According to HISS, S on N's site with added H near the interface of Al2O3 on GaN(0001) (at a depth of 4.1 Å in GaN, measured from interface 1 between its Ga face (0001) and Al2O3) (remark: one site in one model; its depth differs with its charge; not checked against measurements) has a reaction energy ΔE of passivation by atom exchange with H2 molecules, for a Fermi level in the middle of the GaN band gap (ΔE < 0 if exothermic) of 0.26 eV.

At the HSE06 level, Se on Si's site with added H near the interface of SiO2 on Si(001) (3.7 Å into the Si from interface 1) (remark: one site in one model; not checked against measurements) shows a passivation energy relative to H2 molecules (negative if exothermic) with the Fermi level at Si midgap of -0.40 eV.